Calculated properties

low-cristobalite SiO2(101) carrying 4.9 single silanol (≡Si–OH) sites per nm², etch step (*O)3SiF + HF(g) + H2O(g) → (*O)2SiF2 + *OH + H2O(g) (HF breaking the Si-O back bond, with H2O as the proton's relay; biaxially strained by -4%), 1.50 nm² cell
functional: HSE06-D3(BJ)//r2SCAN+rVV10
remark: not checked against measurements
pre-reaction coadsorption energy of the two molecules (negative values indicate binding): -1.22 eV
net energy change from isolated reactants to isolated products: 0.31 eV
ΔE_rxn (separated reactants → separated products, best site found): -0.37 eV
energy of the adsorbed products relative to the separated reactants: -0.04 eV

the reaction Rh(acac)(cod)* → Rh(CH3C(O)CHC(CH2)O)(cod)* + H* on Rh(111) precovered with 11.4 Al per nm², 1.57 nm² cell, acac: acetylacetonate, cod: 1,5-cyclooctadiene
functional: optB88-vdW//rev-vdW-DF2
remark: the same calculation in rev-vdW-DF2 missed its lab check on clean surfaces' barriers; a bond is so stretched that an adsorbate may be little more than its pieces; the layer has a lower arrangement that the search missed; the surface itself rearranges; the search may have missed a lower arrangement of the layer
barrier height from the adsorbed reactant to the transition state: 1.65 eV

atomic Si adsorbed on Si-terminated C54-TiSi2(111) precovered with 8.8 Si per nm², 1.82 nm² cell
functional: r2SCAN+rVV10//rev-vdW-DF2
remark: the same calculation in rev-vdW-DF2 missed its lab check on clean surfaces; the search may have missed a lower arrangement of the layer
formation energy with SiH4(g) and H2(g) as reference states: -0.09 eV

an α-In2Se3-type monolayer of GaInSeTe2 (Te-Ga-Se-In-Te from the bottom), the polar form is the one with its fourfold metal below, in a form that is polar, but stacked as AbBaC, on the polar form's lattice
functional: PBEsol
remark: not checked against measurements; the gap closes away from the polar form, so it's sensitive to the k-mesh
energy relative to the polar phase: 22.10 meV per 5-atom cell